Calculated properties

With HSE06 with spin-orbit coupling, we obtain for cubic Pb2MgTeO6 [Fm-3m] a HSE06 Rashba fraction of the CBM spin texture of 0.00 %, a ΔE_valley (VBM, HSE06) of 0.000 meV and a difference between the minimum direct gap and the fundamental gap (HSE06+SOC) of 0.00 eV.